Computed values

Q: What does RPA@r²SCAN give for the Ru-Rh-Al compound RuRhAl4 in Cmmm?
A: The E_mix (ref. RuAl2 and RhAl2, both I4/mmm) is 35.82 meV/atom.